Computed values

We ran rev-vdW-DF2 on AgC4N3 (Ima2) (remark: doubtful) and found that its electron effective mass m* is 4.03 m0.
We ran rev-vdW-DF2 on TiPt4S4Se6 (P3m1) (strained +6.75% in shear between [1-100] and [0001]) and found that its N(E) within ~0.4 eV of EF is 0.319 states/eV per atom, its elastic strain energy is 3.736 meV atom⁻¹ and its τ_shear is -0.153 GPa.